Calculated properties

Within ωB97M-V/SMD//B3LYP-D4 with 12 explicit outer waters, the [Ca(NO3)(OH)(H2O)4] species in an aqueous medium (octahedral, singlet, ligand bound by 1 O; ligand, in any protonation state: nitrate) (remark: a species may have a lower form) is found to have a summed IAO partial charge of the outer waters of 0.06 e.
Au(C2H8N2)2³⁺ (aq) (square planar, singlet, ligand bound by 4 amine N; ligand, in any protonation state: ethylenediamine) was studied in ωB97M-V/SMD//B3LYP-D4 with 12 explicit outer waters, where its summed IAO partial charge of the outer waters equals 0.48 e.